{"formula": "zirconium telluride Zr5Te6", "sg": "P-3m1", "case": "substitutional Hf on the Zr site (site 4 of 4), substitution level 1/15", "xc": "SOGGA", "density of electronic states g(E) within roughly 0.4 eV on either side of the Fermi level [states/eV per atom]": 0.570}
{"formula": "Mg-Ag-Ga compound MgAg5Ga6", "sg": "C2/m", "case": "neutral Mg on the Ga site (site 2 of 2), 36-atom supercell", "xc": "r2SCAN+SOC", "density of electronic states g(E) within roughly 0.4 eV on either side of the Fermi level [states/eV per atom]": 0.315}